First-principles data

NbWSSe₃ (#156), pressurized to 4 GPa / r2SCAN+D3(BJ) / N(E) within ~0.2 eV of EF: 0.439 states/eV per atom
Al5As2P3 (R3m) / SCAN+rVV10 / mean atomic volume: 21.3 Å^3/atom
GaBi3Se3Te3 (Pm) / rVV10 (remark: without LO-TO splitting) / highest optical phonon frequency at Γ: 187 1/cm
CuAgGe₄P₆ (#8) / r²SCAN / N(E) within ~0.4 eV of EF: 0.105 states/eV per atom / highest Gamma-point phonon wavenumber of the calculated cell: 407.1 1/cm / energy of mixing ΔE_mix (reference states: CuGe₂P₃ and AgGe₂P₃, both in space group Imm2): 8.946 meV/atom
MgRhPdZn (#216) / PET-MAD-S 1.6 (machine-learned potential) / Voigt–Reuss–Hill shear modulus: 65.87 GPa / VRH Young's modulus: 169.8 GPa / second-order elastic constant C11: 195.4 GPa / second-order elastic constant C12: 103.7 GPa / second-order elastic constant C44: 83.96 GPa / Poisson's ratio (Hill): 0.289
Ag₂MnSiS₃Se (#8) / GGA-PBEsol / formation enthalpy: -0.37 eV atom⁻¹
Pb₃GeS₃Se (#160) / HLE17 / CBM effective mass: 0.23 m_0
Ru₄RhAl (#187) / GGA-PBEsol (remark: without LO-TO splitting) / highest optical phonon frequency at Γ: 354 1/cm